formula, case, method, Ge–O distance of the newly created bond at the product geometry [Å], Ge–H distance of the newly created bond at the product geometry [Å]
Ge(110):H (1 H per top Ge), "etch step (*Ge)(*GeH)2GeH + H2O(g) → (*Ge)(*GeH)GeH(OH) + *GeH2 (H2O breaking the Ge-Ge chain bond), 1.36 nm² surface cell", r2SCAN+rVV10, 1.81, 1.53